{"compound": "GaAlPAs", "space_group": "Pmm2", "method": "PBEsol", "static dielectric constant κ": 12.5}
{"compound": "HfSi (hafnium monosilicide)", "space_group": "F4̄3m", "method": "MS-PBEl", "ΔE (vs. Pnma phase) [meV atom⁻¹]": 1380}
{"compound": "Ga₃CoSc₃Ge₂", "space_group": "P6̄2m", "method": "HSE12s", "average volume per atom [A^3/atom]": 16.7}
{"compound": "AlNb₃ZrN₅", "space_group": "Imm2", "method": "PBEsol", "density of states N(E) averaged over approximately E_F ± 0.2 eV [states/eV per atom]": 0.417}
{"compound": "CrNi2Al3", "space_group": "P4/mmm", "system": "-1% biaxial strain in the (001) plane", "method": "r2SCAN", "remark": "not the ground state", "cell length a [angstrom]": 2.859, "c-axis length [angstrom]": 9.113, "theoretical density [g/cm³]": 5.580, "mean distance to the closest neighbouring atom [angstrom]": 2.506, "minimum first-shell distance around Cr [angstrom]": 2.626, "maximum distance from Cr to its first-shell neighbors [angstrom]": 3.120}
{"compound": "InCuIrTi", "space_group": "F4̄3m", "system": "(111) biaxial strain, ε = +1.6%", "method": "PBEsol", "average volume per atom [A^3/atom]": 15.5}
{"compound": "Ni₅Fe₇", "space_group": "Pmm2", "method": "EAM (force field)", "average volume per atom [A^3/atom]": 11.3}
{"compound": "BaCaMnO4", "space_group": "I4mm", "system": "+1.5% uniaxial strain along [001], other dimensions held", "method": "PBEsol", "remark": "doubtful", "electron effective mass m* [mₑ]": 0.40}